{"compound": "ferroelectric orthorhombic hafnium dioxide", "system": "substitutional In on the Hf site, charge +1, spin 1, about C1 symmetry, nucleus: Hf with 7 O at 2.03 to 2.18 Å, 3.16 Å from the atom with the most spin", "method": "HSE", "remark": "a lower, rearranged state exists; the electron may be partly the host's own; the isotropic part lacks core polarization", "¹⁷⁷Hf isotropic hyperfine parameter a_iso [MHz]": -14.2, "¹⁷⁷Hf anisotropic hyperfine parameter b (A∥ = a + 2b) [MHz]": 0.37}